First-principles data

| formula | symmetry | theory | result | observed |
|---|---|---|---|---|
| cesium indium tin fluoride (Cs2InSnF6) | Fm-3m | PBEsol | calculated density 5.07 g/cc; decomposition energy (negative if stable) 125 meV per atom; DOS at the Fermi level 0.30 per eV per atom | - |
| LaReN2 | I-42d | r2SCAN | calculated density 10.07 g/cc; decomposition energy (negative if stable) 515 meV per atom; cohesive energy (E_coh) 5.81 eV/atom; DOS at the Fermi level 0.58 per eV per atom | - |
| GeNiO3 | R-3 | r2SCAN | calculated density 6.21 g/cc; decomposition energy (negative if stable) 28 meV per atom; cohesive energy (E_coh) 4.98 eV/atom | - |
| ScMnFe4 | F-43m | r2SCAN | calculated density 6.39 g/cc; decomposition energy (negative if stable) 71 meV per atom; cohesive energy (E_coh) 4.33 eV/atom; DOS at the Fermi level 1.28 per eV per atom | - |
| tungstia | P31m | r2SCAN | calculated density 6.36 g/cc; decomposition energy (negative if stable) 13 meV per atom; cohesive energy (E_coh) 6.42 eV/atom | WO3 (P21/c): density = 7.16 g/cm³ (specific gravity), cohesive energy = 2439.8 kJ/mol, or 6.3217 eV per atom (enthalpy of atomisation at 298.15 K) |
| scandium cobalt boride (ScCo2B2) | Fddd | r2SCAN | calculated density 5.57 g/cc; decomposition energy (negative if stable) 128 meV per atom; cohesive energy (E_coh) 5.58 eV/atom; DOS at the Fermi level 0.48 per eV per atom | - |
| intermetallic Na2Li2SrBi2 | R-3m | r²SCAN+rVV10 | calculated density 4.85 g/cc; decomposition energy (negative if stable) 9 meV per atom; cohesive energy (E_coh) 2.53 eV/atom | - |
| iron cobalt silicide (FeCo6Si3) | P2_1/m | r2SCAN | calculated density 7.67 g/cc; decomposition energy (negative if stable) 75 meV per atom; cohesive energy (E_coh) 4.99 eV/atom; DOS at the Fermi level 0.22 per eV per atom | - |
| intermetallic Re6OsPt | P-6m2 | r2SCAN | calculated density 21.38 g/cc; decomposition energy (negative if stable) 25 meV per atom; cohesive energy (E_coh) 7.53 eV/atom; DOS at the Fermi level 0.76 per eV per atom | - |
| TiAl3-type Pt3V | - | r2SCAN | calculated density 17.92 g/cc; cohesive energy (E_coh) 5.95 eV/atom; DOS at the Fermi level 0.722 per eV per atom | - |
| lanthanum copper gallium oxide (LaCu3Ga4O12) | Im-3 | r²SCAN+U | calculated density 6.69 g/cc; decomposition energy (negative if stable) 32 meV per atom | - |
| intermetallic TiTaNb2 | Fm-3m | r2SCAN | calculated density 9.65 g/cc; decomposition energy (negative if stable) 51 meV per atom; cohesive energy (E_coh) 6.33 eV/atom; DOS at the Fermi level 1.46 per eV per atom | - |
| HgPo | Fm-3m | r²SCAN+rVV10 | calculated density 11.41 g/cc; decomposition energy (negative if stable) 56 meV per atom; cohesive energy (E_coh) 1.58 eV/atom; DOS at the Fermi level 0.60 per eV per atom | density = 11.1 g/cm³ (halite type) |
| Fe5Ge2Te2 | P-3m1 | r2SCAN | calculated density 7.10 g/cc; cohesive energy (E_coh) 3.99 eV/atom; DOS at the Fermi level 0.401 per eV per atom | - |
| magnesium aluminum oxide (Mg3Al13O2) | P4mm | r2SCAN | calculated density 2.79 g/cc; decomposition energy (negative if stable) 54 meV per atom; cohesive energy (E_coh) 3.80 eV/atom; DOS at the Fermi level 0.30 per eV per atom | - |
| niobium tin telluride (Nb5Sn2Te2) | C2/m | r²SCAN+rVV10 | calculated density 8.32 g/cc; decomposition energy (negative if stable) 64 meV per atom; cohesive energy (E_coh) 5.34 eV/atom; DOS at the Fermi level 0.47 per eV per atom | - |